Simulation summary

With r2SCAN on r2SCAN+rVV10 geometries, we obtain for an F atom (bonded to W, and to Ru of the surface; F-W 2.14 Å, F-surface Ru 2.22 Å) of intact adsorbed WF6 on pristine Ru(0001) (surface concentration Γ = 0.99 nm⁻²) a F Bader charge (ground state) of -0.67 e, a final-state Bader charge of F, including the core-hole charge of -0.04 e and a number of electrons gained by the adsorbate on core-hole formation from Bader analysis, which overestimates the charge transfer of 0.56.